Simulation summary

O4PtSi (space group I41md, tetragonal) / r²SCAN / hole effective mass (harmonic mean over directions): 1.628 m0
Sr4Mg4SiGe3 (space group Pm) / r²SCAN (remark: doubtful: the gap is so narrow that the bands may be inverted) / hole effective mass (harmonic mean over directions): 0.253 m0
Al4PAs3 (space group Pm) / LDA / hole effective mass (harmonic mean over directions): 0.314 m0
ordered In0.5Ga0.5Br3 (space group C2, monoclinic) / optB86b-vdW / hole effective mass (harmonic mean over directions): 1.516 m0